Simulation summary

r²SCAN run on orthorhombic FeCoNiIr in Pmmm, #47 finished: iron 3d occupation number per atom = 6.6, iron 3d band centre (filled states only, Fermi level at zero) = -3.28 eV, cobalt 3d occupation number per atom = 7.7, cobalt 3d band centre (filled states only, Fermi level at zero) = -2.70 eV, nickel 3d occupation number per atom = 8.8, nickel 3d band centre (filled states only, Fermi level at zero) = -2.03 eV
r2SCAN+rVV10 run on monoclinic C10H13ClO2 in P2_1, #4 finished: shear modulus = 4.5 GPa, modulus of elasticity in tension = 12.0 GPa, Poisson's ratio σ = 0.34, ρ = 1.43 g/cc, modulus of hydrostatic compression = 12.2 GPa, universal anisotropy factor AU = 2.4